Computed values

Si-face 4H-SiC(0001) with 1 ML of H in on-top sites, O atom (in H2O, which has no bond to the surface; bonded to 2 H; accepting an H bond from O) of reacted H2O2 (split into OH (with H from the slab, on Si) and H2O (with no bond to the surface)), 1.02 nm⁻² coverage by r2SCAN ΔSCF on r2SCAN+rVV10 geometries (remark: other products may be lower) => core-level O 1s binding energy (from the vacuum level of the adsorbate-free surface, calibrated to one measured line) 539.29 eV
a-SiO2 with CH3 bonded to surface Si at 4.1 groups/nm², O atom (in C3H6O2; bonded to H and C; donating an H bond to O) of reacted EtCOOH (turned into C4H9O2 (with CH3 from the slab, on Si)), 0.69 nm⁻² coverage by r2SCAN ΔSCF on r2SCAN+rVV10 geometries (remark: its lab check passed, but had no case like this; one small patch, and a learned potential made the glass; other products may be lower) => core-level O 1s binding energy (from the vacuum level of the adsorbate-free surface, calibrated to one measured line) 537.90 eV, core-level O 1s binding-energy shift (relative to the substrate's own line) 0.56 eV, initial-state part of the O 1s shift (relative to the substrate's own line) -0.04 eV, final-state (screening) part of the O 1s shift (relative to the substrate's own line) 0.60 eV
amorphous Si3N4 (NH2: 4.3 nm⁻², NH: 4.3 nm⁻²), O atom (bonded to C and Hf; accepting an H bond from N; one of 3 alike) of intact adsorbed Hf(OMe)4, 0.86 nm⁻² coverage by HSE06 ΔSCF on r2SCAN+rVV10 geometries (remark: its lab check passed, but had no case like this; one small patch, and a learned potential made the glass; the surface is metastable, as it has a lower form) => core-level O 1s binding energy (from the vacuum level of the adsorbate-free surface, calibrated to one measured line) 535.44 eV
gaseous hydrogen peroxide (H2O2), O atom (bonded to H and O; one of 2 alike), molecule in isolation by HSE06 ΔSCF on r2SCAN+rVV10 geometries => core-level O 1s binding energy (from the vacuum level, calibrated to one measured line) 540.89 eV, core-level O 1s binding-energy shift (relative to O bonded to 2 H in gaseous H2O) 0.99 eV
a-Al2O3 with OH coverage of 7.2 nm⁻², O atom (bonded to O and Al of the surface; accepting an H bond from O) of adsorbed atomic O, 0.90 nm⁻² coverage by r2SCAN ΔSCF on r2SCAN+rVV10 geometries (remark: one small patch, and a learned potential made the glass; the surface is metastable, as it has a lower form; at best metastable, as a reacted form is lower; a bond of the surface opens; less sure, as electrons probably drifted into a level that the hole pulls down) => core-level O 1s binding energy (from the vacuum level of the adsorbate-free surface, calibrated to one measured line) 537.49 eV, core-level O 1s binding-energy shift (relative to the substrate's own line) 1.46 eV, final-state (screening) part of the O 1s shift (relative to the substrate's own line) -0.28 eV
a-InGaZnO4 with OH coverage of 6.9 nm⁻², O atom (in HMoO3; bonded to Mo, and to Ga of the surface) of the adsorbed product of the step O-MoO2Cl* + H2O → O-MoO2(OH)* + HCl (earlier: MoO2Cl2 binds at O-H and loses Cl as HCl), 0.86 nm⁻² coverage by HSE06 ΔSCF on r2SCAN+rVV10 geometries (remark: its lab check passed, but had no case like this; one small patch, and a learned potential made the glass; the surface is metastable, as it has a lower form; the product may have lower forms) => core-level O 1s binding energy (from the vacuum level of the adsorbate-free surface, calibrated to one measured line) 536.16 eV, core-level O 1s binding-energy shift (relative to the substrate's own line) 1.62 eV
Ir(111), with a quarter layer of O in fcc hollows (2×2), surface O atom (bonded to Ir, and to C and Al of the adsorbate; 0.9 Å above the adsorbate-free surface's top heavy atom) beside reacted AlMe2Cl (split into CH3AlCl (on Ir and O) and CH3 (on O)), coverage 0.98 per nm² by r2SCAN ΔSCF on r2SCAN+rVV10 geometries (remark: its lab check passed, but had no case like this; other products may be lower) => core-level O 1s binding energy (from the Fermi level, calibrated to one measured line) 531.17 eV
gaseous tetraethoxotitanium (Ti(OEt)4), O atom (bonded to C and Ti; one of 4 alike), molecule in isolation by RPBE ΔSCF on r2SCAN+rVV10 geometries => core-level O 1s binding energy (from the vacuum level, calibrated to one measured line) 536.45 eV, core-level O 1s binding-energy shift (relative to O bonded to 2 H in gaseous H2O) -3.45 eV
a-HfO2-coated a-Al2O3, mean line of the regular O atoms inside the amorphous Al2O3 in a stack by HSE06 ΔSCF (remark: one small model of the interface; the band offset between the layers probably has the wrong sign) => core-level O 1s binding energy (from the valence band maximum of amorphous HfO2, calibrated to one measured line) 528.24 eV
amorphous Al2O3 between TiN(001) electrodes with 5.2 more O per nm², O atom (bonded to 3 Al at 1.89 to 2.05 Å and 1 Ti at 2.21 Å; 2.3 Å from the defect's centre; 2.1 Å into the amorphous Al2O3 from the electrode's outer plane) at an O vacancy (3.9 Å into the amorphous Al2O3 from the electrode's outer plane) in a stack by r2SCAN ΔSCF (remark: atoms' shifts narrowly missed their lab check; one small model of the interface; the stack has a lower, rebuilt form; the oxide's binding energies are probably too high) => core-level O 1s binding energy (from the Fermi level, calibrated to one measured line) 530.64 eV
hydroxylated monoclinic HfO2(-111), with 2.3 terminal OH and 2.3 bridging OH per nm², surface O atom (bonded to 2 Hf, and to C of the adsorbate; 0.7 Å below the adsorbate-free surface's top heavy atom) beside intact adsorbed W(CO)6, coverage 0.76 per nm² by HSE06 ΔSCF on r2SCAN+rVV10 geometries (remark: its lab check passed, but had no case like this; a bond of the surface opens) => core-level O 1s binding energy (from the vacuum level of the adsorbate-free surface, calibrated to one measured line) 536.70 eV, core-level O 1s binding-energy shift (relative to the substrate's own line) 1.51 eV
bare (111)-oriented aluminum surface, O atom (bonded to 3 Al of the surface; one of 3 alike) of reacted O3 (split into 3 × O (on Al)), 0.91 nm⁻² coverage by PBEsol ΔSCF on r2SCAN+rVV10 geometries (remark: its lab check passed, but had no case like this; other products may be lower) => core-level O 1s binding energy (from the Fermi level, calibrated to one measured line) 531.25 eV
bare (111)-oriented copper surface, O atom (bonded to C and Hf; one of 2 alike) of intact adsorbed Hf(OMe)4, 1.14 nm⁻² coverage by PBEsol ΔSCF on r2SCAN+rVV10 geometries (remark: its lab check passed, but had no case like this; the hole is probably overscreened in this small cell; a charge-transfer final state, so the main line may lie higher) => core-level O 1s binding energy (from the Fermi level, calibrated to one measured line) 531.34 eV
HfO2/SiO2 on Si(001) (model 2), mean line of the regular O atoms inside the amorphous SiO2 on the channel's lower face in a stack by r2SCAN ΔSCF on HSE06 geometries (remark: one small model of the interface; includes this model's interface dipole) => core-level O 1s binding energy (from the valence band maximum of Si, calibrated to one measured line) 532.16 eV
bare (0001)-oriented ruthenium surface, O atom (bonded to H and C) of intact adsorbed acetic acid, 0.99 nm⁻² coverage by PBEsol ΔSCF on r2SCAN+rVV10 geometries => core-level O 1s binding energy (from the Fermi level, calibrated to one measured line) 533.06 eV
gaseous 2,2,6,6-tetramethyl-3,5-heptanedione (enol) (Hthd), O atom (bonded to C; accepting an H bond from O), molecule in isolation by r2SCAN ΔSCF on r2SCAN+rVV10 geometries => core-level O 1s binding energy (from the vacuum level, calibrated to one measured line) 536.96 eV, core-level O 1s binding-energy shift (relative to O bonded to 2 H in gaseous H2O) -2.94 eV, initial-state part of the O 1s shift (relative to O bonded to 2 H in gaseous H2O) -0.41 eV, final-state (screening) part of the O 1s shift (relative to O bonded to 2 H in gaseous H2O) -2.53 eV
amorphous Si2N2O with 1.7 NH2, 3.4 OH and 3.4 NH per nm², surface O atom (bonded to H and Si; 0.4 Å below the surface's top heavy atom) by HSE06 ΔSCF on r2SCAN+rVV10 geometries (remark: its lab check passed, but had no case like this; one small patch, and a learned potential made the glass; the surface is metastable, as it has a lower form) => core-level O 1s binding energy (from the vacuum level, calibrated to one measured line) 537.95 eV, core-level O 1s binding-energy shift (relative to the substrate's own line) 1.63 eV
Si(100)-(2×1), with one OH and one H on each dimer, and every OH on the same side of the row, surface O atom (bonded to Si; accepting an H bond from N, accepting an H bond from O; level with the adsorbate-free surface's top heavy atom) beside reacted Sn(NMe2)4 (split into C6H19N3Sn (with H from the slab, on Si) and C2H6N (on Si)), coverage 0.85 per nm² by HSE06 ΔSCF on r2SCAN+rVV10 geometries (remark: its lab check passed, but had no case like this; other products may be lower) => core-level O 1s binding energy (from the vacuum level of the adsorbate-free surface, calibrated to one measured line) 533.47 eV
bare C54-TiSi2(001), O atom (bonded to 2 Si and Ti of the surface) of reacted O3 (split into 3 × O (on Si and Ti)), coverage 0.64 per nm² by RPBE ΔSCF on r2SCAN+rVV10 geometries (remark: its lab check passed, but had no case like this; the thin slab distorts; the surface is metastable, as it has a lower form; other products may be lower) => core-level O 1s binding energy (from the Fermi level, calibrated to one measured line) 531.56 eV
AlN(0001), with OH on three in four of the top Al atoms and H2O on the rest, surface O atom (bonded to H and Al; accepting an H bond from O; level with the surface's top heavy atom; one of 9 alike) by PBEsol ΔSCF on r2SCAN+rVV10 geometries (remark: its lab check passed, but had no case like this; the slab has an unscreened polarization field; the surface is metastable, as it has a lower form) => core-level O 1s binding energy (from the vacuum level, calibrated to one measured line) 536.28 eV
bare (110)-oriented molybdenum surface, O atom (in C10H14CuO4; bonded to C, and to Mo of the surface) of the adsorbed product of the step Cu(acac)2 → Cu(acac)* + acac*, 0.89 nm⁻² coverage by RPBE ΔSCF on r2SCAN+rVV10 geometries (remark: its lab check passed, but had no case like this; the product may have lower forms) => core-level O 1s binding energy (from the Fermi level, calibrated to one measured line) 530.81 eV
bixbyite Y2O3 exposing an adsorbate-free (111) plane by HSE06 ΔSCF on r2SCAN+rVV10 geometries (remark: its lab check passed, but had no case like this) => core-level O 1s binding energy (interior line, about 4 Å deep, from the vacuum level, calibrated to one measured line) 533.75 eV
fluorinated MgO(111), with 13.1 bridging F per nm², O atom (bonded to O and 3 Mg of the surface) of adsorbed atomic O, 1.09 nm⁻² coverage by HSE06 ΔSCF on r2SCAN+rVV10 geometries (remark: its lab check passed, but had no case like this; a bond of the surface opens) => core-level O 1s binding energy (from the vacuum level of the adsorbate-free surface, calibrated to one measured line) 538.84 eV, core-level O 1s binding-energy shift (relative to the substrate's own line) 2.18 eV
gaseous trimethoxyborane (B(OMe)3), O atom (bonded to B and C; one of 3 alike), molecule in isolation by r2SCAN ΔSCF on r2SCAN+rVV10 geometries => core-level O 1s binding energy (from the vacuum level, calibrated to one measured line) 538.34 eV, core-level O 1s binding-energy shift (relative to O bonded to 2 H in gaseous H2O) -1.56 eV, initial-state part of the O 1s shift (relative to O bonded to 2 H in gaseous H2O) -0.07 eV, final-state (screening) part of the O 1s shift (relative to O bonded to 2 H in gaseous H2O) -1.49 eV
amorphous Al2O3 layer contacted on both sides by Ru(0001), O atom (bonded to 4 Al at 1.91 to 1.98 Å; 4.7 Å into the amorphous Al2O3 from the electrode's outer plane) in a stack by r2SCAN ΔSCF (remark: atoms' shifts narrowly missed their lab check; one small model of the interface; the stack has a lower, rebuilt form; the oxide's binding energies are probably too high) => core-level O 1s binding energy (from the Fermi level, calibrated to one measured line) 531.78 eV
bare monoclinic ZrO2(-111), surface O atom (bonded to 2 Zr, and to Hf of the adsorbate; 0.1 Å above the adsorbate-free surface's top heavy atom) beside intact adsorbed HfCl4, coverage 0.75 per nm² by HSE06 ΔSCF on r2SCAN+rVV10 geometries (remark: its lab check passed, but had no case like this; partly dissociated, with a bond stretched by over 18%) => core-level O 1s binding energy (from the vacuum level of the adsorbate-free surface, calibrated to one measured line) 535.34 eV, core-level O 1s binding-energy shift (relative to the substrate's own line) 0.16 eV